Computed values

Sn$_{3}$PtSe$_{8}$ (space group R-3m) by GGA-PBEsol (remark: doubtful: the gap is so narrow that the bands may be inverted) => CBM effective mass 0.59 m_e